First-principles data

HSE06 hybrid DFT run on monoclinic ZrO2 [P21/c], Ga on Zr's site next to Ti on Zr's site (remark: the host may rearrange around Ga_Zr–Ti_Zr(+2); shallow levels aren't counted) finished: upper limit of the stable charge-state range = 2 e
r2SCAN+rVV10 with HSE06 band edges run on MgBe2Te3 [Cc] finished: Fermi-level limit for hole doping measured upward from the top of the valence band = -0.39 eV, n-type doping limit below the CBM = 0.66 eV
r2SCAN with HSE06 band edges run on Y3ONS2 [C2/m], Y vacancy, 4i Wyckoff site with reduced coordinates (0.2, 0, 0.67) finished: unpaired electron count at charge +3 = 0.00, unpaired electron count at charge +2 = 1, unpaired electron count at charge +1 = 0.00, unpaired electron count at charge 0 = 1, unpaired electron count at charge -1 = 0.00, unpaired electron count at charge -2 = 1
r2SCAN meta-GGA run on rock-salt HfN [Fm-3m], neutral Hf vacancy, Hf-rich finished: defect formation energy = 1.25 eV